DFT results

* H2O impurity (one molecule, intact or as two OH) in underdense amorphous InGaZnO4 (5.24 g/cm³), at a site beside a void where it rests at charge 0 as two hydroxyls, with O bonded to Zn at 2.04 Å, In at 2.15 Å, In at 2.61 Å, and O bonded to Zn at 1.90 Å, Zn at 2.00 Å, Fermi level at the conduction band minimum, against water vapour: r2SCAN (remark: a learned potential made the glass; not checked against measurements, and a related check on crystals missed; without dispersion; one site in one model) formation energy at charge 0 -1.44 eV
* amorphous indium gallium zinc oxide (In:Ga:Zn = 2:1:3 in atomic ratio) with interstitial oxygen, at a site where it rests at charge 0 as a peroxide ion, with O bonded to Zn at 1.95 Å, Zn at 2.13 Å, In at 2.24 Å, and O bonded to Zn at 2.02 Å, Ga at 2.16 Å, Zn at 2.47 Å, Fermi level at the conduction band minimum, against ½O2: HSE06 (relaxed in HSE06) (remark: a learned potential made the glass; not checked against measurements, and a related check on crystals missed; one site in one model; a lower form of another sort isn't counted) formation energy at charge -1 0.84 eV
* MoCl* on the Si-terminated hexagonal MoSi2(10-11) surface: RPBE//rev-vdW-DF2 (remark: the same calculation in rev-vdW-DF2 missed its lab check) formation energy with Mo(s), HCl(g) and H2(g) as reference states -0.91 eV
* amorphous indium gallium zinc oxide (In:Ga:Zn = 3:2:1 in atomic ratio) with interstitial fluorine, site occupied as fluoride at defect charge -1, F bound 2.07 Å from In and 2.11 Å from Zn, electron chemical potential at the CBM, ½F2 reference state: HSE06 (relaxed in HSE06) (remark: a learned potential made the glass; not checked against measurements; one site in one model) formation energy at charge -1 -3.03 eV
* self-trapped-hole peroxide center with net charge +2 in amorphous In-Zn mixed oxide ([In]:[Zn] = 1:3), on atoms within a few Å of an O site at the top of the valence band, originally bonded to Zn at 1.91 Å, Zn at 2.06 Å, Zn at 2.08 Å, In at 2.15 Å, Fermi level at the conduction band minimum, against the perfect film: HISS (remark: a learned potential made the glass; not checked against measurements, and a related check on crystals missed; one site in one model) formation energy at charge +2 3.86 eV
* atomic N adsorbed on Ir(111): optB88-vdW//rev-vdW-DF2 (remark: the same calculation in rev-vdW-DF2 missed its lab check) ΔEf [NH3(g)/H2(g) reference] 0.51 eV
* CH3C(CH2)NCCH3 adsorbed on Al-terminated θ-CuAl2(001): optB88-vdW//rev-vdW-DF2 (remark: the same calculation in rev-vdW-DF2 missed its lab check) ΔEf (vs. CH4(g), NH3(g), H2(g)) 3.77 eV
* an O vacancy near the interface of amorphous ZrO2 on amorphous Al2O3, 5.7 Å into the amorphous ZrO2 from interface 1, at a site bonded to 3 Zr, Fermi level at the VBM of amorphous ZrO2, against O2 molecules: r2SCAN (remark: one site in one model; a lower structure may be missing; not checked against measurements) formation energy of the defect with charge q = +2 -0.91 eV